1. Mo2VRh in P4/mmm: PBEsol (remark: without LO-TO splitting) top zone-centre optical mode 270 1/cm
2. MgLi2SiSSe3 in Cm: PBEsol (remark: without LO-TO splitting) top zone-centre optical mode 486 1/cm